Computed values

Compound, System, Theory, Remark, "ε(+2/+1) − E_VBM, 4H-SiC [eV]"
a Si dangling bond (backed by three C) with N in place of the Si near the interface of nitrided SiO2 on the polar faces of 4H-SiC, "0.7 Å into the 4H-SiC from interface 1, the Si face, (0001), of 4H-SiC against nitrided SiO2", TASK, one site in one model; one charge is only metastable; the same calculation in HSE06 missed its lab check, -0.46